DFT results

Task: estimate the DFT (r2SCAN) result for CoPd2Se2 (space group Ibam).
Answer: average Bader charge of Co 0.37 e, average Bader charge of Pd 0.10 e and average Bader charge of Se -0.28 e

Task: estimate the DFT (r2SCAN) result for magnesium gold zinc phosphide (Mg₃Au₂Zn₂P₄) (space group P3̄m1, no. 164).
Answer: average Bader charge of Mg 1.68 e, average Bader charge of Au -0.89 e, average Bader charge of Zn 0.65 e and average Bader charge of P -1.14 e

Task: estimate the DFT (r2SCAN) result for Y₅Ge₂Bi (space group I4/mcm, no. 140).
Answer: average Bader charge of Y 1.37 e, average Bader charge of Ge -2.21 e and average Bader charge of Bi -2.11 e

Q: What does r2SCAN+rVV10 give for intermetallic SrCu₂Bi₂ (space group P2₁/m, no. 11)?
A: The average Bader charge of Sr is 1.41 e, the average Bader charge of Cu is -0.20 e and the average Bader charge of Bi is -0.50 e.